Computed values

| compound | symmetry | system | theory | remark | highest-frequency Γ mode without LO–TO splitting [cm⁻¹] |
|---|---|---|---|---|---|
| NbSbP2O10 | P4mm | +1.6% biaxial strain in the (001) plane, other dimensions held | PBEsol | without LO-TO splitting | 1102 |
| RbNa2AgO2 | Pnnm | lattice parameters set to RbNa2AuO2 values | r2SCAN | without LO-TO splitting | 564 |
| Sc2CuGa3 | P3m1 | - | MACE-MPA-0 (machine-learned potential) | without LO-TO splitting | 234 |
| HfIrCu | Cmcm | -0.75% (010) biaxial strain | PET-MAD-S 1.6 (machine-learned potential) | without LO-TO splitting | 242 |
| SiGeCl4 | Pmn21 | - | HSE06+D3 | without LO-TO splitting | 613 |
| InAl3Sb4 | P3m1 | +3% (11-20) biaxial strain | PBE0 | without LO-TO splitting | 312 |
| In2Te | C2/m | -4.5% (001) biaxial strain | r2SCAN | without LO-TO splitting | 142 |
| HfCo2Cu | P4/mmm | lattice parameters set to HfRh2Cu values | LDA | without LO-TO splitting | 201 |
| MgPt2In | I4/mmm | - | PET-OMat-S (machine-learned potential) | without LO-TO splitting | 270 |
| Al3BN4 | P-43m | - | r2SCAN | without LO-TO splitting | 786 |
| CoSn2 | I4/mcm | [110] axis strained uniaxially by +1.5% | CHGNet 0.3.0 (machine-learned potential) | without LO-TO splitting | 113 |
| LiMg2AlO4 | I-42m | - | MACE-MPA-0 (machine-learned potential) | without LO-TO splitting | 661 |
| Nb3Mn | Cmmm | - | PBEsol | without LO-TO splitting | 245 |
| InGaAl2Sb4 | Cm | - | r2SCAN | without LO-TO splitting | 314 |
| B6Sb5P | P31m | sheared by +3% between the [11-20] and [0001] axes | r2SCAN | without LO-TO splitting | 693 |
| SrMgZnAl | F-43m | pressure: 1.5 GPa | r2SCAN | without LO-TO splitting | 230 |
| SnGePAs | R3m | - | PET-OMat-S (machine-learned potential) | without LO-TO splitting | 296 |
| Nb10CoRh | C2/m | -3% biaxial strain in the (100) plane | PBEsol | without LO-TO splitting | 262 |
| BaZnAl3 | I-4m2 | - | PET-MAD-S 1.6 (machine-learned potential) | without LO-TO splitting | 295 |
| LaSF | P4/nmm | - | PET-OMAD-S (machine-learned potential) | without LO-TO splitting | 276 |
| SrAg2PbCl6 | R-3 | [1-100] axis strained uniaxially by -0.75% | r2SCAN | without LO-TO splitting | 228 |
| ZrTe2 | R-3m | pressure: 4.5 GPa | rVV10 | without LO-TO splitting | 222 |
| Cs2LiRhCl6 | P-3m1 | - | PBEsol | without LO-TO splitting | 345 |
| HfPdSi | P-62m | - | PBEsol | without LO-TO splitting | 357 |